First-principles data

HfO$_2$ in Pca2$_1$, W-on-Hf substitution ($\mathrm{W_{Hf}}$), charge -2, spin 1, about C1 symmetry, nucleus: Hf with 7 O at 2.06 to 2.21 Å, 3.45 Å from the atom with the most spin; DD-PBE0 on HSE06 geometries (remark: hardly checked against measurements for such a metal; this charge is never the stable one; the electron may be partly the host's own; the isotropic part lacks core polarization); isotropic hyperfine coupling constant of ¹⁷⁷Hf: 6.21 MHz; ¹⁷⁷Hf anisotropic hyperfine parameter b (A∥ = a + 2b): 0.23 MHz